Relaxed structures from a DFT study of these cases:
- a Si vacancy with added H near the interface of SiO2 on Si(001) (model 3)
- a Si vacancy near the interface of SiO2 on Si(001) (model 3)

They can include metastable forms and reference structures, such as a clean host or a free molecule. Learned potentials proposed many of the starting structures, and made any amorphous part.

A periodic cell (H7O69Si132, charge +1), relaxed in r2SCAN:
208
Lattice="10.8886 0 0 0 10.8886 0 0.5359 0.1607 30.0152" pbc="T T T"
O 2.766 8.206 0.16
O 8.278 2.716 0.256
Si 4.356 4.1 0.647
Si 1.616 7.109 0.606
Si 3.889 9.328 0.623
Si 1.243 1.301 0.726
Si 9.098 9.104 0.732
Si 7.209 1.574 0.785
Si 9.395 3.786 0.835
Si 7.404 7.388 0.76
Si 2.769 5.413 1.85
Si 5.53 8.217 1.941
Si 2.785 0.045 1.977
Si 8.268 5.531 1.969
Si 0.039 8.212 1.972
Si 5.626 2.772 2.075
Si 8.259 10.847 2.097
Si 10.886 2.628 2.187
Si 4.172 1.394 3.342
Si 1.433 4.102 3.327
Si 4.163 6.772 3.254
Si 1.399 9.578 3.345
Si 6.918 4.184 3.405
Si 9.655 6.803 3.382
Si 6.789 9.576 3.407
Si 9.576 1.275 3.52
Si 2.792 8.156 4.63
Si 2.792 2.75 4.701
Si 0.098 5.441 4.742
Si 5.481 5.486 4.734
Si 8.215 8.179 4.7
Si 5.476 0.046 4.771
Si 8.225 2.747 4.752
Si 10.972 10.853 4.824
Si 1.435 1.389 6.096
Si 6.852 1.407 6.111
Si 4.126 4.111 6.093
Si 9.602 4.084 6.091
Si 1.457 6.825 6.064
Si 6.85 6.844 6.087
Si 4.11 9.519 6.054
Si 9.563 9.508 6.123
Si 8.208 5.445 7.416
Si 10.952 8.146 7.435
Si 2.774 10.883 7.428
Si 10.931 2.719 7.461
Si 5.493 2.763 7.454
Si 2.762 5.465 7.474
Si 5.485 8.209 7.454
Si 8.214 10.921 7.468
Si 4.134 1.37 8.76
Si 1.358 4.091 8.822
Si 6.873 4.1 8.82
Si 4.148 6.824 8.823
Si 9.574 6.786 8.766
Si 1.403 9.533 8.789
Si 6.834 9.59 8.829
Si 9.58 1.372 8.86
Si 2.751 2.699 10.096
Si 8.236 8.177 10.091
Si 5.481 0.105 10.195
Si 8.201 2.742 10.231
Si 10.825 5.408 10.192
Si 5.523 5.463 10.178
Si 2.755 8.188 10.157
Si 10.95 10.872 10.19
Si 4.099 4.055 11.429
Si 1.333 6.792 11.439
Si 1.444 1.36 11.515
Si 6.924 6.854 11.501
Si 9.543 9.505 11.505
Si 4.11 9.607 11.49
Si 6.793 1.479 11.64
Si 9.468 4.101 11.689
Si 2.726 5.427 12.708
Si 5.531 8.249 12.74
Si 10.88 8.083 12.846
Si 8.149 10.847 12.847
Si 10.986 2.708 12.873
Si 2.801 10.917 12.939
Si 5.39 2.91 13.02
Si 8.036 5.512 13.118
Si 4.305 6.666 13.89
Si 9.652 1.206 14.09
Si 1.493 9.326 14.115
Si 1.568 4.013 14.19
Si 6.85 9.473 14.28
Si 4.222 1.335 14.363
Si 5.938 4.924 14.361
Si 9.679 6.707 14.384
H 7.593 3.433 15.19
Si 2.996 8.016 15.375
Si 10.943 10.628 15.393
Si 0.313 5.331 15.644
Si 8.192 8.034 15.627
Si 8.598 2.47 15.727
Si 3.12 2.917 15.673
Si 5.648 10.898 15.733
O 1.067 0.755 16.183
Si 4.618 4.553 16.435
Si 2.067 6.452 16.819
Si 4.083 9.501 16.798
Si 10.275 3.588 16.889
Si 9.45 9.582 16.953
Si 7.406 1.026 17.092
O 3.48 5.598 17.074
O 2.48 2.557 17.183
Si 0.968 1.943 17.285
Si 7.195 7.262 17.55
H 3.064 10.316 17.52
O 8.436 10.712 17.587
O 5.568 4.099 17.668
O 10.278 8.787 18.109
O 1.404 7.004 18.223
H 9.886 3.939 18.265
O 6.954 1.947 18.374
Si 5.422 8.541 18.413
O 0.512 1.2 18.643
Si 6.51 3.452 18.81
Si 10.942 7.55 18.946
O 7.774 4.462 19.037
O 9.85 6.337 19.055
O 5.971 9.88 19.199
Si 8.265 6.002 19.292
O 4.774 7.546 19.542
Si 11.004 1.24 20.209
O 5.679 3.336 20.172
O 0.438 8.145 20.395
O 9.4 1.123 20.485
O 4.767 0.88 20.668
Si 5.691 10.454 20.698
O 0.633 2.65 20.767
O 7.956 6.356 20.844
O 0.797 10.799 20.854
O 3.221 2.947 20.999
Si 4.73 2.434 21.124
Si 4.617 7.712 21.157
O 7.109 10.853 21.331
Si 11.045 9.403 21.383
O 1.64 5.002 21.456
O 4.939 9.266 21.517
O 9.432 9.605 21.495
Si 8.677 0.154 21.584
Si 1.79 3.377 21.623
O 3.115 7.282 21.553
O 5.638 6.742 21.932
Si 7.112 6.162 22.227
Si 2.415 6.082 22.382
O 5.307 2.588 22.624
O 7.059 4.597 22.647
O 0.787 9.113 22.827
O 8.855 0.783 23.054
O 1.565 2.859 23.129
O 3.574 5.234 23.13
O 7.736 7.02 23.442
O 1.452 6.689 23.52
Si 6.279 3.491 23.551
H 2.021 3.272 23.871
Si 0.712 8.033 24.022
O 7.293 2.499 24.315
O 10.086 7.648 24.344
Si 8.156 1.138 24.463
O 5.396 4.267 24.668
Si 3.998 5.072 24.677
Si 8.618 7.209 24.785
O 7.216 10.776 24.929
O 2.79 4.198 25.329
O 1.389 8.646 25.332
O 4.14 6.522 25.358
O 9.358 1.407 25.506
O 8.667 5.782 25.564
O 8.03 8.379 25.747
O 5.491 8.794 25.729
H 2.882 10.6 25.939
Si 6.92 9.545 25.951
O 0.764 2.701 26.145
Si 4.597 7.635 26.445
Si 2.193 9.431 26.492
Si 10.175 2.214 26.634
Si 2.041 3.566 26.619
O 9.35 3.569 26.995
Si 8.953 5.143 27.024
O 3.294 8.366 27.072
O 3.104 2.599 27.35
O 5.263 4.157 27.44
O 6.924 10.185 27.446
O 1.631 4.775 27.601
O 5.451 6.832 27.574
O 1.148 9.934 27.627
O 5.368 1.447 27.738
O 10.171 6.002 27.693
O 10.382 1.168 27.861
O 7.607 5.293 27.901
Si 4.553 2.811 28.024
Si 6.022 5.424 28.14
Si 6.127 0.229 28.499
Si 0.565 5.516 28.561
Si 11.027 10.751 28.59
O 9.896 9.735 29.173
O 1.345 6.729 29.29
H 7.646 7.311 29.344
O 5.056 10.195 29.298
O 7.174 0.922 29.509
O 4.389 3.092 29.614
O 10.888 4.447 29.629
H 2.294 2.397 29.737
O 5.735 5.342 29.741
O 0.904 0.338 29.93

A periodic cell (H7O69Si132, charge -1), relaxed in r2SCAN:
208
Lattice="10.8886 0 0 0 10.8886 0 0.5359 0.1607 30.0152" pbc="T T T"
O 2.772 8.213 0.142
O 8.279 2.72 0.246
Si 4.372 4.11 0.643
Si 1.621 7.117 0.602
Si 3.899 9.333 0.614
Si 1.255 1.314 0.722
Si 9.113 9.115 0.74
Si 7.214 1.576 0.783
Si 9.391 3.791 0.838
Si 7.417 7.398 0.764
Si 2.777 5.42 1.839
Si 5.537 8.226 1.938
Si 2.796 0.053 1.968
Si 8.276 5.537 1.973
Si 0.054 8.219 1.973
Si 5.637 2.781 2.071
Si 8.265 10.856 2.098
Si 10.886 2.631 2.182
Si 4.181 1.403 3.341
Si 1.441 4.106 3.322
Si 4.172 6.778 3.254
Si 1.413 9.588 3.348
Si 6.927 4.19 3.41
Si 9.666 6.809 3.384
Si 6.797 9.583 3.41
Si 9.582 1.283 3.526
Si 2.804 8.165 4.632
Si 2.803 2.759 4.701
Si 0.112 5.448 4.742
Si 5.49 5.492 4.735
Si 8.226 8.185 4.702
Si 5.486 0.056 4.772
Si 8.235 2.757 4.757
Si 0.096 10.863 4.825
Si 1.446 1.4 6.101
Si 6.862 1.417 6.118
Si 4.138 4.119 6.099
Si 9.613 4.095 6.096
Si 1.468 6.835 6.069
Si 6.86 6.85 6.091
Si 4.121 9.529 6.061
Si 9.575 9.516 6.125
Si 8.222 5.457 7.424
Si 10.965 8.157 7.443
Si 2.784 10.894 7.434
Si 10.945 2.731 7.465
Si 5.504 2.769 7.463
Si 2.777 5.477 7.48
Si 5.497 8.217 7.459
Si 8.23 10.927 7.468
Si 4.144 1.377 8.775
Si 1.372 4.106 8.826
Si 6.886 4.109 8.828
Si 4.157 6.84 8.837
Si 9.586 6.8 8.78
Si 1.414 9.547 8.802
Si 6.848 9.598 8.832
Si 9.596 1.378 8.863
Si 2.761 2.714 10.105
Si 8.245 8.193 10.106
Si 5.497 0.102 10.202
Si 8.223 2.745 10.229
Si 10.848 5.423 10.2
Si 5.538 5.476 10.183
Si 2.768 8.211 10.181
Si 10.964 10.885 10.206
Si 4.111 4.072 11.432
Si 1.458 1.376 11.536
Si 1.339 6.82 11.464
Si 6.934 6.865 11.514
Si 9.554 9.522 11.529
Si 4.125 9.626 11.527
Si 6.813 1.477 11.636
Si 9.488 4.111 11.681
Si 2.751 5.456 12.714
Si 5.544 8.255 12.776
Si 11.006 2.735 12.89
Si 10.873 8.097 12.886
Si 8.159 10.859 12.88
Si 2.827 0.068 12.978
Si 5.416 2.905 12.994
Si 8.067 5.502 13.095
Si 4.336 6.653 13.932
Si 9.673 1.233 14.117
Si 1.502 9.357 14.133
Si 1.604 4.049 14.195
Si 6.871 9.462 14.311
Si 4.224 1.423 14.404
Si 6.006 4.857 14.353
Si 9.619 6.739 14.41
H 7.603 3.462 15.245
Si 2.998 8.037 15.4
Si 10.961 10.652 15.437
Si 0.316 5.367 15.615
Si 3.263 3.147 15.705
Si 8.119 8.004 15.748
Si 5.639 10.917 15.723
Si 8.608 2.485 15.771
O 1.115 0.788 16.191
Si 4.865 4.881 16.565
Si 4.092 9.525 16.829
Si 10.314 3.618 16.879
Si 2.062 6.463 16.85
Si 9.427 9.558 16.901
Si 7.4 1 17.096
O 2.545 2.659 17.153
O 3.479 5.663 17.191
Si 1.05 2.011 17.25
Si 6.716 6.833 17.335
H 3.056 10.353 17.512
O 8.426 10.69 17.57
O 5.481 3.887 17.714
O 10.255 8.828 18.115
O 1.301 6.971 18.228
H 9.955 3.981 18.263
O 6.954 1.837 18.437
Si 5.424 8.447 18.395
O 0.614 1.295 18.645
Si 6.497 3.347 18.834
O 9.662 6.367 18.932
Si 10.813 7.519 18.898
O 7.761 4.35 19.048
Si 8.071 5.971 19.141
O 6.01 9.766 19.229
O 4.678 7.541 19.564
Si 11.018 1.196 20.171
O 5.692 3.254 20.225
O 9.405 1.073 20.428
O 11.194 8.035 20.394
O 4.742 0.806 20.673
O 7.816 6.332 20.736
Si 5.691 10.389 20.686
O 0.77 10.704 20.76
O 0.609 2.552 20.886
O 3.208 2.881 21.026
Si 4.718 2.356 21.136
Si 4.567 7.693 21.165
Si 10.996 9.336 21.332
O 7.09 10.852 21.338
Si 8.664 0.147 21.547
O 1.619 4.936 21.476
O 9.399 9.589 21.523
O 3.062 7.27 21.588
O 4.936 9.232 21.556
Si 1.787 3.313 21.665
O 5.566 6.707 21.964
Si 7.059 6.128 22.149
Si 2.375 6.045 22.381
O 7.019 4.565 22.606
O 5.275 2.522 22.654
O 0.779 9.071 22.773
O 8.853 0.814 23.01
O 3.542 5.208 23.136
O 1.611 2.835 23.196
O 7.737 6.967 23.368
Si 6.258 3.466 23.525
O 1.401 6.638 23.525
H 2.082 3.284 23.904
Si 0.687 8.013 23.98
O 7.29 2.503 24.311
O 10.055 7.67 24.321
Si 8.165 1.148 24.424
O 5.393 4.257 24.653
Si 4.005 5.074 24.666
Si 8.588 7.188 24.719
O 7.237 10.777 24.907
O 4.166 6.533 25.327
O 1.372 8.636 25.289
O 2.805 4.221 25.363
O 9.375 1.419 25.467
O 8.668 5.774 25.527
O 7.976 8.345 25.69
O 5.462 8.832 25.734
Si 6.915 9.55 25.922
H 2.868 10.583 25.907
O 0.772 2.712 26.159
Si 4.588 7.644 26.427
Si 2.169 9.416 26.453
Si 10.173 2.217 26.611
Si 2.051 3.571 26.635
O 9.343 3.571 26.972
Si 8.955 5.149 26.991
O 3.265 8.349 27.044
O 3.116 2.596 27.356
O 5.275 4.159 27.428
O 6.944 10.188 27.422
O 1.643 4.772 27.628
O 5.442 6.839 27.557
O 1.124 9.928 27.585
O 5.384 1.447 27.726
O 10.183 5.999 27.658
O 10.366 1.163 27.835
O 7.611 5.314 27.87
Si 4.571 2.811 28.019
Si 6.027 5.434 28.123
Si 6.145 0.225 28.486
Si 0.56 5.525 28.56
Si 11.03 10.757 28.569
O 9.909 9.747 29.178
O 1.334 6.744 29.286
H 7.667 7.321 29.345
O 5.073 10.187 29.279
O 7.186 0.921 29.498
O 4.417 3.095 29.606
O 10.868 4.462 29.62
O 5.747 5.349 29.724
H 2.314 2.433 29.759
O 0.943 0.362 29.877

A periodic cell (H7O69Si132, charge -3), relaxed in r2SCAN:
208
Lattice="10.8886 0 0 0 10.8886 0 0.5359 0.1607 30.0152" pbc="T T T"
O 2.8 8.19 0.136
O 8.313 2.694 0.231
Si 1.65 7.103 0.633
Si 3.921 9.306 0.643
Si 4.392 4.108 0.668
Si 1.288 1.299 0.751
Si 7.243 1.564 0.798
Si 9.421 3.761 0.85
Si 7.451 7.38 0.797
Si 9.133 9.099 0.774
Si 2.806 5.409 1.864
Si 2.828 0.028 1.982
Si 8.328 5.513 1.973
Si 0.081 8.208 1.986
Si 5.563 8.21 1.955
Si 5.674 2.77 2.072
Si 8.288 10.842 2.113
Si 10.912 2.608 2.196
Si 4.221 1.385 3.343
Si 1.476 4.079 3.338
Si 4.205 6.765 3.28
Si 6.984 4.162 3.415
Si 9.705 6.787 3.393
Si 1.449 9.564 3.365
Si 6.829 9.561 3.427
Si 9.61 1.261 3.546
Si 2.846 2.732 4.7
Si 0.147 5.424 4.748
Si 5.542 5.462 4.727
Si 2.836 8.146 4.651
Si 8.265 8.156 4.694
Si 5.519 0.038 4.777
Si 8.274 2.733 4.776
Si 0.13 10.837 4.829
Si 1.492 1.37 6.101
Si 6.9 1.387 6.131
Si 4.192 4.093 6.087
Si 9.666 4.066 6.115
Si 1.501 6.806 6.083
Si 6.913 6.813 6.088
Si 4.159 9.514 6.075
Si 9.613 9.48 6.123
Si 8.279 5.434 7.443
Si 5.54 8.171 7.439
Si 5.545 2.749 7.466
Si 11.017 2.707 7.474
Si 2.835 5.447 7.465
Si 10.992 8.129 7.458
Si 2.824 10.88 7.453
Si 8.273 10.882 7.468
Si 4.182 1.375 8.797
Si 9.64 1.354 8.841
Si 1.467 4.081 8.835
Si 6.926 4.09 8.836
Si 4.195 6.814 8.832
Si 9.641 6.77 8.83
Si 1.452 9.517 8.815
Si 6.894 9.516 8.821
Si 5.54 10.922 10.147
Si 2.86 2.743 10.183
Si 8.285 2.72 10.204
Si 10.959 5.384 10.209
Si 5.567 5.461 10.188
Si 8.243 8.116 10.166
Si 2.812 8.175 10.194
Si 11.001 10.866 10.203
Si 1.506 1.363 11.53
Si 6.837 1.407 11.534
Si 1.467 6.748 11.533
Si 9.602 9.468 11.516
Si 4.162 9.607 11.521
Si 4.276 4.049 11.558
Si 9.537 4.13 11.641
Si 6.937 6.762 11.606
Si 11.03 2.743 12.839
Si 5.547 8.235 12.808
Si 8.192 10.854 12.804
Si 2.929 5.453 12.886
Si 10.889 8.017 12.867
Si 5.789 2.945 12.991
Si 2.862 10.957 12.972
Si 7.923 5.222 13.152
Si 9.608 1.317 14.058
Si 1.389 9.424 14.087
Si 1.576 4.047 14.216
Si 4.287 6.908 14.231
Si 4.34 1.497 14.263
Si 9.529 6.658 14.288
Si 6.886 9.517 14.259
H 7.564 3.59 15.227
Si 5.974 5.774 15.438
Si 10.879 10.748 15.37
Si 2.789 8.21 15.496
Si 11.104 5.388 15.572
Si 8.26 8.157 15.636
Si 8.531 2.569 15.695
Si 3.157 2.993 15.677
Si 5.607 10.946 15.654
O 1.091 0.837 16.105
Si 4.374 4.699 16.677
Si 1.846 6.541 16.847
Si 4.013 9.659 16.848
Si 10.256 3.63 16.861
Si 9.417 9.711 16.883
Si 7.318 1.079 16.995
Si 0.971 1.995 17.221
O 2.502 2.539 17.184
Si 6.852 7.144 17.235
O 3.12 5.613 17.31
O 8.345 10.793 17.54
H 3.129 10.576 17.624
O 5.114 4.038 17.999
O 1.141 7.094 18.232
O 10.109 8.96 18.186
O 6.783 1.955 18.289
H 9.897 3.985 18.253
Si 5.387 8.564 18.353
O 0.48 1.231 18.584
Si 6.343 3.423 18.816
O 7.613 4.444 18.903
O 9.569 6.431 18.939
Si 10.674 7.626 18.911
Si 7.977 6.04 19.067
O 5.966 9.859 19.24
O 4.747 7.576 19.542
Si 10.964 1.224 20.129
O 5.799 3.211 20.327
O 11.072 8.088 20.429
O 9.36 1.15 20.459
O 7.716 6.335 20.687
Si 5.648 10.438 20.705
O 4.67 0.833 20.751
O 0.64 2.588 20.771
O 0.712 10.753 20.768
O 3.237 2.978 21.017
Si 4.574 7.716 21.136
Si 4.721 2.391 21.183
O 1.59 4.976 21.442
Si 10.93 9.398 21.355
O 7.04 10.925 21.363
O 3.057 7.288 21.526
Si 8.611 0.233 21.575
Si 1.778 3.354 21.601
O 4.921 9.251 21.561
O 9.342 9.675 21.588
O 5.538 6.738 21.995
Si 7.031 6.142 22.133
Si 2.355 6.084 22.338
O 6.996 4.586 22.624
O 5.225 2.557 22.724
O 0.748 9.138 22.782
O 8.791 0.918 23.03
O 1.562 2.852 23.123
O 3.502 5.247 23.125
O 7.765 6.97 23.335
O 1.379 6.692 23.471
Si 6.225 3.511 23.564
H 2.026 3.286 23.846
Si 0.681 8.059 23.97
O 10.054 7.711 24.332
O 7.241 2.554 24.383
Si 8.12 1.196 24.463
O 5.364 4.339 24.665
Si 3.952 5.113 24.66
Si 8.587 7.207 24.704
O 7.202 10.805 24.913
O 2.771 4.219 25.334
O 4.085 6.569 25.334
O 1.397 8.656 25.272
O 9.341 1.438 25.497
O 8.689 5.803 25.526
O 7.95 8.365 25.656
O 5.441 8.837 25.736
Si 6.89 9.565 25.924
H 2.867 10.605 25.918
O 0.767 2.7 26.164
Si 4.561 7.656 26.439
Si 2.161 9.439 26.46
Si 10.164 2.228 26.637
Si 2.046 3.572 26.631
O 9.349 3.596 26.969
Si 8.966 5.177 26.999
O 3.253 8.379 27.065
O 3.127 2.611 27.341
O 5.293 4.148 27.427
O 6.936 10.191 27.421
O 5.422 6.828 27.541
O 1.637 4.783 27.605
O 1.091 9.946 27.561
O 5.374 1.436 27.745
O 10.193 6.013 27.676
O 7.607 5.34 27.849
O 10.353 1.172 27.853
Si 4.576 2.812 28.033
Si 6.025 5.434 28.128
Si 6.149 0.219 28.513
Si 0.571 5.518 28.581
Si 11.026 10.765 28.592
O 9.921 9.749 29.2
O 1.363 6.719 29.306
O 5.09 10.167 29.295
H 7.686 7.303 29.378
O 7.205 0.919 29.498
O 4.419 3.11 29.609
O 10.885 4.425 29.605
O 5.755 5.348 29.722
H 2.35 2.421 29.792
O 0.983 0.366 29.863

A periodic cell (H7O69Si132, charge +1), relaxed in HSE06:
208
Lattice="10.8886 0 0 0 10.8886 0 0.5359 0.1607 30.0152" pbc="T T T"
O 2.775 8.192 0.194
O 8.274 2.712 0.291
Si 1.626 7.095 0.638
Si 4.361 4.102 0.669
Si 3.894 9.315 0.657
Si 1.249 1.285 0.75
Si 7.208 1.57 0.815
Si 7.416 7.381 0.798
Si 9.109 9.101 0.759
Si 9.396 3.775 0.867
Si 2.779 5.407 1.876
Si 2.78 0.024 2.003
Si 8.272 5.519 1.998
Si 0.044 8.199 1.991
Si 5.535 8.206 1.967
Si 5.621 2.764 2.093
Si 8.258 10.838 2.116
Si 10.887 2.61 2.206
Si 1.436 4.087 3.341
Si 4.168 6.762 3.278
Si 4.168 1.381 3.358
Si 6.915 4.173 3.424
Si 9.658 6.793 3.401
Si 1.397 9.562 3.37
Si 6.791 9.567 3.425
Si 9.575 1.261 3.539
Si 2.792 8.141 4.642
Si 2.79 2.735 4.712
Si 5.479 5.473 4.748
Si 8.215 8.166 4.708
Si 5.474 0.035 4.78
Si 8.221 2.733 4.758
Si 0.101 5.426 4.75
Si 10.968 10.838 4.837
Si 1.43 1.376 6.103
Si 6.849 1.396 6.117
Si 4.122 4.097 6.101
Si 9.598 4.07 6.092
Si 1.456 6.81 6.071
Si 6.848 6.832 6.094
Si 4.107 9.506 6.059
Si 9.557 9.494 6.131
Si 8.203 5.429 7.411
Si 10.949 8.129 7.433
Si 2.768 10.866 7.423
Si 5.489 2.748 7.452
Si 10.923 2.705 7.459
Si 2.756 5.448 7.476
Si 5.48 8.196 7.454
Si 8.208 10.905 7.466
Si 4.127 1.355 8.749
Si 1.345 4.078 8.816
Si 6.867 4.087 8.815
Si 4.141 6.81 8.818
Si 9.567 6.768 8.758
Si 1.396 9.518 8.782
Si 6.826 9.576 8.827
Si 9.571 1.358 8.854
Si 2.741 2.681 10.073
Si 2.746 8.171 10.147
Si 8.228 8.158 10.075
Si 5.471 0.091 10.182
Si 8.191 2.724 10.219
Si 5.516 5.447 10.167
Si 10.811 5.391 10.184
Si 10.942 10.855 10.175
Si 4.081 4.041 11.4
Si 1.316 6.779 11.423
Si 1.435 1.347 11.492
Si 6.915 6.84 11.485
Si 9.531 9.489 11.484
Si 4.094 9.598 11.471
Si 6.776 1.467 11.625
Si 9.449 4.085 11.677
Si 2.711 5.408 12.677
Si 5.518 8.238 12.71
Si 10.979 2.692 12.844
Si 10.867 8.076 12.827
Si 8.139 10.831 12.819
Si 2.783 10.902 12.915
Si 5.363 2.895 12.991
Si 8.016 5.491 13.099
Si 4.295 6.646 13.846
Si 9.658 1.178 14.051
Si 1.487 9.311 14.098
Si 1.56 3.995 14.159
Si 6.826 9.47 14.248
Si 4.2 1.317 14.334
Si 5.905 4.9 14.319
Si 9.674 6.684 14.351
H 7.588 3.396 15.091
Si 3 7.995 15.337
Si 10.907 10.586 15.366
Si 3.099 2.892 15.647
Si 0.308 5.315 15.605
Si 8.135 7.973 15.57
Si 8.589 2.451 15.658
Si 5.633 10.89 15.705
O 0.989 0.672 16.246
Si 4.6 4.532 16.387
Si 10.252 3.574 16.827
Si 2.058 6.442 16.776
Si 4.084 9.477 16.769
Si 9.395 9.556 16.928
Si 7.391 1.036 17.04
O 3.467 5.585 17.02
O 2.442 2.515 17.138
Si 0.928 1.924 17.27
H 3.059 10.282 17.488
O 8.404 10.71 17.546
O 5.576 4.151 17.626
Si 7.279 7.372 17.588
O 10.239 8.765 18.073
H 9.837 3.942 18.19
O 1.396 7.015 18.173
O 6.954 1.988 18.303
Si 5.428 8.587 18.42
O 0.479 1.274 18.67
Si 6.506 3.481 18.761
Si 10.95 7.559 18.916
O 7.763 4.503 18.996
O 9.876 6.334 19.062
O 5.939 9.939 19.19
Si 8.297 6.01 19.305
O 4.842 7.563 19.552
O 5.681 3.346 20.121
Si 10.996 1.291 20.235
O 0.452 8.192 20.343
O 9.397 1.182 20.529
O 4.75 0.913 20.676
Si 5.679 10.495 20.698
O 0.642 2.686 20.806
O 0.787 10.835 20.846
O 7.985 6.348 20.851
O 3.232 3.004 20.977
Si 4.734 2.474 21.1
Si 4.66 7.734 21.166
Si 11.033 9.432 21.345
O 7.104 10.89 21.309
O 9.419 9.63 21.432
O 1.649 5.03 21.499
O 3.164 7.28 21.543
O 4.944 9.296 21.511
Si 8.669 0.174 21.584
Si 1.812 3.407 21.642
O 5.699 6.803 21.96
Si 7.159 6.188 22.25
Si 2.443 6.114 22.402
O 5.321 2.637 22.589
O 7.07 4.631 22.678
O 0.744 9.131 22.792
O 8.841 0.737 23.077
O 1.633 2.859 23.139
O 3.591 5.265 23.159
O 7.833 7.035 23.44
O 1.488 6.754 23.521
Si 6.283 3.507 23.55
H 2.059 3.284 23.889
Si 0.741 8.094 24.022
O 7.289 2.494 24.289
O 10.144 7.689 24.435
Si 8.148 1.137 24.476
O 5.391 4.251 24.677
Si 4.005 5.074 24.703
Si 8.665 7.235 24.816
O 7.202 10.794 24.969
O 2.787 4.21 25.346
O 1.471 8.77 25.266
O 4.167 6.515 25.387
O 9.354 1.433 25.501
O 8.7 5.81 25.591
O 8.034 8.401 25.751
O 5.497 8.79 25.767
Si 6.918 9.554 25.982
H 2.95 10.655 26.057
O 0.769 2.697 26.159
Si 4.6 7.631 26.476
Si 2.221 9.467 26.512
Si 10.175 2.217 26.64
Si 2.04 3.568 26.635
O 9.362 3.578 27.002
Si 8.965 5.151 27.047
O 3.284 8.357 27.076
O 3.111 2.612 27.362
O 5.279 4.15 27.462
O 6.915 10.188 27.475
O 1.616 4.767 27.618
O 5.442 6.825 27.608
O 1.127 9.919 27.619
O 10.173 5.999 27.737
O 5.356 1.443 27.778
O 10.373 1.152 27.85
O 7.608 5.3 27.902
Si 4.554 2.815 28.049
Si 6.028 5.42 28.163
Si 6.122 0.228 28.535
Si 0.567 5.503 28.597
Si 11.024 10.746 28.593
O 9.905 9.735 29.202
O 1.361 6.703 29.327
O 5.062 10.191 29.339
H 7.661 7.296 29.384
O 7.169 0.926 29.537
O 4.378 3.111 29.63
O 10.889 4.437 29.662
H 2.335 2.388 29.791
O 5.752 5.331 29.762
O 0.92 0.349 29.912
